Calculated properties

zircon-type ZrSiO₄, Pd at the Si position; r²SCAN; Bader charge of the Pd atom in charge state +2 1.59 e; Bader charge of the Pd atom in charge state +1 1.53 e; Bader charge of the Pd atom in charge state 0 1.38 e; Bader charge of the Pd atom in charge state -1 1.23 e; Bader charge of the Pd atom in charge state -2 0.94 e; Bader charge of the Pd atom in charge state -3 0.58 e